DFT results

Crystal; Space group; System; expt.; Functional; Result
ZrV2O7; Pa-3; -; optical gap 2.05 eV (ceramic, 298 K, UV-vis absorption); hybrid DFT (HSE06); "theoretical largest energy gap near the Fermi level 4.008 eV; theoretical ε(lowest unoccupied) − ε(highest occupied) 4.008 eV"
hexagonal MgMoN2; P63/mmc, hexagonal; Te atom occupying a Mg lattice site, 1/8 substitution; -; DFT-PBEsol; substitution energy E_sub 8.8 eV
hexagonal Y3NiZn2Al3; P-62m, hexagonal; -; -; HISS; DOS near EF (about ±0.4 eV) 0.440 states/eV per atom
TiPdNiGa; F-43m; (110) surface, 6.4 Å film; -; DFT (r2SCAN); DOS near EF (about ±0.2 eV) 0.580 states/eV per atom
trigonal ordered Sc0.5Al0.5N(11-20) slab; P3m1, trigonal; d_slab = 6.6 Å; -; mBEEF; ionization potential 4.9 eV
Ba4SbBiO; I4mm; S substituting for Sb, 1 in 5; -; AK13; "theoretical largest energy gap near the Fermi level 1.663 eV; theoretical ε(lowest unoccupied) − ε(highest occupied) 0.000 eV"
La2Sc; -; (110)-oriented film, with a thickness of about 10 Å; -; DFT (r2SCAN); E_vac − EF 2.9 eV
orthorhombic AgCu5; Amm2, orthorhombic; -; -; PET-OMAD-S (machine-learned potential); mean atomic volume 12 Å³ per atom
rhombohedral Ti2Ru3Sb2; R3m, rhombohedral; neutral missing Ti atom (7-fold site), 28-site supercell; -; DFT-PBEsol; theoretical ε(lowest unoccupied) − ε(highest occupied) 0.000 eV
tetragonal BaCa2Ti2H14; I4/mmm, tetragonal; neutral missing H atom (4-fold site), 38-site supercell; -; DFT-PBEsol; "total spin moment per cell 1 μB; largest atomic spin magnetic moment 0.225 μB"
tetragonal V3Pd2; I4/mmm, tetragonal; neutral missing vanadium atom (13-fold site), 25-site supercell; -; HSEsol; DOS near EF (about ±0.4 eV) 0.620 states/eV per atom
orthorhombic SrO2; Cmcm, orthorhombic; Na atom occupying a Sr lattice site, 1/16 substitution; -; DFT-PBEsol; "total spin moment per cell 0.961 μB; largest atomic spin magnetic moment 0.098 μB"
D022 WNi3; -; -; -; r²SCAN+rVV10; DOS near EF (about ±0.4 eV) 0.635 states/eV per atom
CoNiCu3; -; (11-20)-oriented film, thickness ~7 Å, Ru replacing the outermost Co atoms; -; DFT (r2SCAN); magnetic moment per atom 0.4 μ_B/atom
La2Y4Sn3O2; I4/mmm; (101) surface, 4.6 Å film; -; DFT (r2SCAN); DOS near EF (about ±0.2 eV) 0.777 states/eV per atom
VMn2As; Fm-3m; -; -; r²SCAN+SOC; DOS near EF (about ±0.4 eV) 0.352 states/eV per atom